First-principles data

formula; space group; system; functional; remark; result
wurtzite AlN; P63mc; Hg on Al's site, charge 0, spin 1/2, about C3v symmetry, nucleus: N with 4 Al at 1.91 to 1.92 Å, 5.25 Å from the atom with the most spin; HSE06; -; "principal component of A(¹⁴N) with the smallest absolute value 3.37 MHz; ¹⁴N principal hyperfine coupling constant (middle by magnitude) 3.37 MHz; ¹⁴N HFC tensor principal value of greatest magnitude 7.62 MHz; core spin-polarisation contribution to the ¹⁴N Fermi contact term -1.33 MHz"
cubic Ir; Fm-3m, #225; Rh diffusion by exchange with a vacancy, replacing iridium, with an iridium-site vacancy as its partner; PBEsol on r2SCAN geometries; the same calculation in r2SCAN missed its lab check on differences between solutes; "Q with thermal equilibrium vacancies 4.61 eV; Ea for diffusion at constant cv 2.77 eV"
α-quartz SiO2(0001) with 9.7 geminal silanols per nm²; -; one impact of a neutral 25 eV Ar atom, incident along the normal, aimed at a point 0.1 Å from the highest Si atom, on a line that passes 1.36 Å from O at the top and 1.42 Å from O 0.2 Å below the top, slab at 0 K; r2SCAN molecular dynamics; "not checked against measurements; a longer run might end differently; one trajectory, not a mean"; residual broken-bond count in the slab 0.00
4H-SiC; P6_3mc, #186; interstitial Au (Au_i), 4H polytype, charge +2, spin 1/2, about Cs symmetry, nucleus: C with 4 Si at 1.86 to 1.89 Å, 2.85 Å from the atom with the most spin, mean of 2 alike; HSE06; -; "principal ¹³C hyperfine coupling constant of smallest magnitude 5.86 MHz; ¹³C hyperfine tensor eigenvalue with the second-largest absolute value 6.11 MHz; largest-magnitude principal value of the ¹³C hyperfine tensor 20.9 MHz; part of the ¹³C hyperfine constant a_iso due to core-electron spin polarization -5.44 MHz"
clean Si-Co-Si trilayer-terminated CoSi2(111); -; "surface Co atom (bonded to 7 Si, and to Ga of the adsorbate; 0.5 Å below the adsorbate-free surface's top heavy atom) beside intact adsorbed GaCl3, surface coverage 0.91 nm⁻²"; r2SCAN ΔSCF on r2SCAN+rVV10 geometries; "its lab check passed, but had no case like this; partly dissociated, with a bond stretched by over 18%; its calibration, in a metal, may not carry over; at best metastable, as a reacted form is lower"; EB(Co 2p3/2) (EF = 0, calibrated to one experimental line) 778.66 eV
orthorhombic TiSi2; Fddd, #70; freestanding (010) thin film (t = 1.24 nm), a < b < c setting, 18 atomic layers, Si-terminated on both faces with the cut 0.72 Å above the next Ti layer, ordered F adlayer of 4.9 atoms/nm² on the top face, 300 K, current along [100], projected onto atomic spheres; r2SCAN; -; "relative contribution of atomic layer 6 from the top (silicon) to the ballistic conductance 1.5 %; relative contribution of atomic layer 7 from the top (silicon) to the ballistic conductance 1.1 %; relative contribution of atomic layer 8 from the top (titanium) to the ballistic conductance 11.0 %; relative contribution of atomic layer 9 from the top (silicon) to the ballistic conductance 1.4 %; relative contribution of atomic layer 10 from the top (silicon) to the ballistic conductance 1.3 %; relative contribution of atomic layer 11 from the top (titanium) to the ballistic conductance 13.3 %"
amorphous Y2O3; -; one Ar atom, at one cell's bottleneck, centred 1.71 Å from the nearest atom of the undisturbed glass, closest contact Ar to O 2.61 Å; r2SCAN on r2SCAN+rVV10 geometries; "not checked against measurements; a learned potential made the glass; bonds of the glass change; a lower path may be missing"; "activation energy for permeation, from the gas phase to the top of the easiest path through the glass 4.40 eV; migration barrier from the lowest-energy site to the highest saddle point on the most favorable path through the glass 2.82 eV"
reaction RuCl2(CO)3* → RuCl2(CO)2* + CO* on Ru/Si-terminated CsCl-type RuSi(110) precovered with 10.3 H per nm²; -; 0.97 nm² of surface per periodic cell; harmonic transition-state theory on RPBE//rev-vdW-DF2; may be too fast, as any rise to the separated fragments isn't counted; "base-10 logarithm of the forward reaction rate constant in s⁻¹ at 200 °C 10.2; base-10 logarithm of the forward reaction rate constant in s⁻¹ at 300 °C 10.6; base-10 logarithm of the forward reaction rate constant in s⁻¹ at 400 °C 10.9; base-10 logarithm of the reaction probability per incident gas molecule at 300 °C, if not blocked by the layer -7.8"